r²SCAN run on tetragonal intermetallic YTi2Al4 (100) (space group I4/mmm), 3.4 Å film finished: surface formation energy = 1.84 J/m2
r²SCAN run on ZrTi5 (space group P-62m) finished: lattice parameter along the a axis = 5.194 angstrom, c lattice constant = 4.711 angstrom, D_calc = 4.986 g cm⁻³, mean distance to the closest neighbouring atom = 2.910 angstrom, separation of the closest pair of atoms = 2.895 angstrom
LDA run on tetragonal molybdenum cobalt silicide (MoCo3Si5) (space group I-4m2), neutral Mo antisite on the Si site (site 3 of 3), 36-atom cell, from the pure elements (remark: doubtful: it includes the strain energy of another functional's geometry) finished: defect formation enthalpy ΔH_f = 1.31 eV
HSE06 run on orthorhombic lanthanum tungsten nitride (La2WN4) (space group Fddd), (001)-oriented surface, 13.1 Å film finished: theoretical energy gap = 2.16 eV
LDA run on 2H-tungsten disulphide finished: theoretical maximum bandgap in the neighbourhood of the Fermi energy = 0.930 eV, theoretical energy gap between occupied and unoccupied states = 0.930 eV [measured: band gap = 1.35 eV (layer-type)]
HSE06 run on orthorhombic Ti5Ge2Si (space group Fmmm), Bi at the Si position, 1 in 4 finished: density of electronic states g(E) within roughly 0.4 eV on either side of the Fermi level = 0.725 states/eV per atom
PET-OMAD-S (machine-learned potential) run on Rh5Cu (space group P4/mmm), (101) surface, 10.4 Å film finished: surface formation energy = 2.44 J/m2
rMS-RPBEl run on Ti5Rh3 (space group Im-3m), Co substituting for Rh, 1 in 12 (remark: doubtful: it includes the strain energy of another functional's geometry) finished: substitutional energy = 1.17 eV
r²SCAN run on Mg2AgGaS4 (space group Fmm2) finished: atomic volume = 22.0 A^3/atom
HISS run on Ac2SiBr2, neutral Br vacancy in a sheet, 35-atom cell (remark: doubtful) finished: net spin magnetisation per cell = 1 μB
mBEEF run on hexagonal intermetallic Mg3Ru2Ga3 (space group P-62m) finished: density of electronic states g(E) within roughly 0.4 eV on either side of the Fermi level = 0.457 states/eV per atom
PET-OMAD-S (machine-learned potential) run on trigonal Na2Nb2Se3S (space group P3m1) finished: atomic volume = 19.4 A^3/atom
HSE06 run on monoclinic YSbS3 (space group P2_1/m) finished: atomic volume = 23.1 A^3/atom
mBEEF run on orthorhombic ordered Mg0.75Zn0.25O (100) (space group Imm2), 8.7 Å film finished: theoretical E_g (direct) = 2.916 eV
r²SCAN run on tetragonal InAl3P2As2 (space group P-4m2) finished: lattice parameter along the a axis = 4.014 angstrom, c lattice constant = 11.37 angstrom
LDA run on tetragonal ordered GaP0.125As0.875 (space group I-42m), Ge at the Ga position (next to 3 As and 1 P), 1 in 16 (remark: doubtful: it includes the strain energy of another functional's geometry) finished: substitutional energy = 1.25 eV